bare (-111)-oriented monoclinic ZrO₂ surface, ordered monolayer of the carboxylic acid C12H24O2 (R-COOH → RCOO* + H*, R = undecyl, H* on a surface anion) by BEEF-vdW on rev-vdW-DF2 geometries (remark: not checked against measurements; a small difference, which magnifies errors) -> differential reaction energy per molecule from 2.25 to 4.51 molecules/nm² (negative = favorable) -1.5 eV
adsorbate-free RuAl(110), ordered monolayer of the phosphonic acid C6H2F5O3P (R-PO(OH)2 → RPO3H* + ½ H2, R = pentafluorophenyl) by optB88-vdW on rev-vdW-DF2 geometries (remark: not checked against measurements; r2SCAN+rVV10's magnetism here may be an artefact; a small difference, which magnifies errors) -> differential reaction energy per molecule from 2.66 to 3.19 molecules/nm² (negative = favorable) -3.9 eV, differential reaction energy per molecule from 3.19 to 3.99 molecules/nm² (negative = favorable) -3.0 eV
adsorbate-free Cu(110) surface, ordered monolayer of the amine C4H11N (R-NH2 → RNH2*, R = butyl) by BEEF-vdW on rev-vdW-DF2 geometries (remark: not checked against measurements; a thicker slab binds a little more weakly; a small difference, which magnifies errors) -> differential reaction energy per molecule from 3.72 to 4.46 molecules/nm² (negative = favorable) -0.6 eV, differential reaction energy per molecule from 4.46 to 5.58 molecules/nm² (negative = favorable) -0.4 eV
bare tetragonal SrTiO3(001), TiO2-ended, ordered monolayer of the amine C10H6F17N (R-NH2 → RNH2*, R = 1H,1H,2H,2H-perfluorodecyl) by optB88-vdW on rev-vdW-DF2 geometries (remark: not checked against measurements; a small difference, which magnifies errors) -> differential reaction energy per molecule from 1.65 to 2.20 molecules/nm² (negative = favorable) -2.1 eV, differential reaction energy per molecule from 2.20 to 3.30 molecules/nm² (negative = favorable) -2.2 eV
adsorbate-free AlN(10-10), ordered monolayer of the thiol C12H23F3S (R-SH → RS* + H*, R = 12,12,12-trifluorododecyl, H* on a surface anion) by rev-vdW-DF2 (remark: not checked against measurements; a small difference, which magnifies errors) -> differential reaction energy per molecule from 2.59 to 3.24 molecules/nm² (negative = favorable) -4.2 eV, differential reaction energy per molecule from 3.24 to 4.32 molecules/nm² (negative = favorable) -3.7 eV
adsorbate-free Ni(111) surface, ordered monolayer of the carboxylic acid C12H24O2 (R-COOH → RCOO* + ½ H2, R = undecyl) by optB88-vdW on rev-vdW-DF2 geometries (remark: not checked against measurements; a small difference, which magnifies errors) -> differential reaction energy per molecule from 3.85 to 4.81 molecules/nm² (negative = favorable) -2.4 eV, differential reaction energy per molecule from 4.81 to 5.50 molecules/nm² (negative = favorable) -1.9 eV
bare (001)-oriented monoclinic HfO₂ surface, ordered monolayer of the carboxylic acid C12H24O3 (R-COOH → RCOO* + H*, R = 11-hydroxyundecyl, H* on a surface anion) by BEEF-vdW on rev-vdW-DF2 geometries (remark: not checked against measurements; the surface may rebuild to a lower form; a small difference, which magnifies errors; at one density or more, includes a rearrangement of the surface) -> differential reaction energy per molecule from 2.53 to 3.79 molecules/nm² (negative = favorable) -1.9 eV
adsorbate-free RuO₂(110), ordered monolayer of the alcohol C8H18O (R-OH → RO* + H*, R = octyl, H* on a surface anion) by rev-vdW-DF2 (remark: not checked against measurements; r2SCAN+rVV10's magnetism here may be an artefact; a small difference, which magnifies errors; at one density or more, protons moved, so the layer isn't quite the equation's product; at one density or more, without spin, though the layer may be magnetic) -> differential reaction energy per molecule from 3.40 to 5.10 molecules/nm² (negative = favorable) -1.5 eV
adsorbate-free Ti(0001) surface, ordered monolayer of the phosphonic acid C12H27O3P (R-PO(OH)2 → RPO3H* + ½ H2, R = dodecyl) by rev-vdW-DF2 (remark: not checked against measurements; r2SCAN+rVV10's magnetism here may be an artefact; a small difference, which magnifies errors; at one density or more, without spin, though the layer may be magnetic; at one density or more, a packing that reacted further is lower, so the layer may not last) -> differential reaction energy per molecule from 3.85 to 4.49 molecules/nm² (negative = favorable) -5.3 eV
adsorbate-free Rh(111) surface, ordered monolayer of the phosphonic acid C12H11O3P (R-PO(OH)2 → RPO3H* + ½ H2, R = biphenyl-4-yl) by optB88-vdW on rev-vdW-DF2 geometries (remark: not checked against measurements; a small difference, which magnifies errors) -> differential reaction energy per molecule from 3.22 to 4.02 molecules/nm² (negative = favorable) -3.7 eV, differential reaction energy per molecule from 4.02 to 4.60 molecules/nm² (negative = favorable) -0.7 eV
bare Ir(111), ordered monolayer of the carboxylic acid C7H6O2 (R-COOH → RCOO* + ½ H2, R = phenyl) by optB88-vdW on rev-vdW-DF2 geometries (remark: not checked against measurements; a thicker slab probably binds a little more strongly; a small difference, which magnifies errors) -> differential reaction energy per molecule from 3.93 to 4.49 molecules/nm² (negative = favorable) -1.0 eV, differential reaction energy per molecule from 4.49 to 5.24 molecules/nm² (negative = favorable) -1.2 eV
bare rutile SnO2(110), ordered monolayer of the phosphonic acid C8H19O3P (R-PO(OH)2 → RPO3H* + H*, R = octyl, H* on a surface anion) by r2SCAN+rVV10 on rev-vdW-DF2 geometries (remark: not checked against measurements; sensitive to the slab's thickness; a small difference, which magnifies errors; at one density or more, not every molecule is bonded to the surface; at one density or more, a proton has passed between the heads, so the equation gives their average form) -> differential reaction energy per molecule from 3.11 to 4.66 molecules/nm² (negative = favorable) -1.8 eV
adsorbate-free rutile-type GeO₂(110), ordered monolayer of the sulfonic acid C6H6O3S (R-SO3H → RSO3* + H*, R = phenyl, H* on a surface anion) by BEEF-vdW on rev-vdW-DF2 geometries (remark: not checked against measurements; sensitive to the slab's thickness; a small difference, which magnifies errors; at one density or more, not every molecule is bonded to the surface; at one density or more, protons moved, so the layer isn't quite the equation's product) -> differential reaction energy per molecule from 3.74 to 4.20 molecules/nm² (negative = favorable) 0.7 eV
adsorbate-free GaN(10-10), ordered monolayer of the carboxylic acid C13H10O2 (R-COOH → RCOO* + H*, R = biphenyl-4-yl, H* on a surface anion) by BEEF-vdW on rev-vdW-DF2 geometries (remark: not checked against measurements; a small difference, which magnifies errors) -> differential reaction energy per molecule from 2.43 to 3.04 molecules/nm² (negative = favorable) -4.3 eV, differential reaction energy per molecule from 3.04 to 4.06 molecules/nm² (negative = favorable) -2.6 eV
adsorbate-free Ag(111) surface, ordered monolayer of the alcohol C10H5F17O (R-OH → RO* + ½ H2, R = 1H,1H,2H,2H-perfluorodecyl) by BEEF-vdW on rev-vdW-DF2 geometries (remark: not checked against measurements; a small difference, which magnifies errors) -> differential reaction energy per molecule from 2.32 to 2.78 molecules/nm² (negative = favorable) -0.7 eV, differential reaction energy per molecule from 2.78 to 3.47 molecules/nm² (negative = favorable) -0.1 eV
bare rutile TiO2(110), ordered monolayer of the amine C12H27N (R-NH2 → RNH2*, R = dodecyl) by rev-vdW-DF2 (remark: not checked against measurements; sensitive to the slab's thickness; a small difference, which magnifies errors; at one density or more, not every molecule is bonded to the surface) -> differential reaction energy per molecule from 3.49 to 5.23 molecules/nm² (negative = favorable) -1.5 eV